Simulation summary

We ran LDA on trigonal CoBaO2 (P3121) (remark: doubtful) and found that its DOS within ~0.4 eV of E_F is 0.693 states/eV per atom.
We ran PBEsol on monoclinic Ni3Co5Ge5Si3 (Pm) and found that its DOS within ~0.4 eV of E_F is 0.472 states/eV per atom.
We ran LDA on monoclinic Hf2ZrC2N (C2) and found that its DOS within ~0.4 eV of E_F is 0.201 states/eV per atom.
When germanium substituting for arsenic in rock-salt YAs (Fm-3m) (1-in-16 replacement) is calculated with r2SCAN, the DOS within ~0.4 eV of E_F is 0.187 states/eV per atom.